Crystal & Functional & Remark & Hirshfeld atomic charge q(Rh) in the product [e] \\
\hline
the gas-phase oxidative addition Rh(EtCp)(CO) + SiH2Cl2 → Rh(SiH2Cl)(EtCp)Cl(CO) & ωB97X-D3(BJ) & - & 0.28 \\
vapor-phase oxidative addition (OA) step RhCl3 + Cl2 → RhCl5 & ωB97X-D3(BJ) & the path may end in a higher isomer of the product & 0.47 \\
the gas-phase oxidative addition Rh(C2H4)Cp + SiHCl3 → RhH(SiCl3)(C2H4)Cp & ωB97X-D3(BJ) & - & 0.29 \\
gas-phase oxidative addition Rh(EtCp)(CO) + H2O → RhH(EtCp)(OH)(CO) & ωB97X-D3(BJ) & - & 0.37 \\